First-principles data

Au₂ZnSiSe₂Te₂ (space group C2); DFT-PBEsol; mean bond length between the Zn site and its 4 nearest neighbours 2.579 Å
Zn₄Se₃Te (space group Cm); DFT (r2SCAN); mean bond length between the Zn site and its 4 nearest neighbours 2.506 Å
ZnSbO₂I (space group P2₁/m); DFT-PBEsol; mean bond length between the Zn site and its 4 nearest neighbours 2.118 Å
ZnAu2GeS2Se2 (space group C2); DFT (r2SCAN); mean bond length between the Zn site and its 4 nearest neighbours 2.426 Å
ZnCu2GeTeSe3 (space group Cm); DFT (r2SCAN); mean bond length between the Zn site and its 4 nearest neighbours 2.527 Å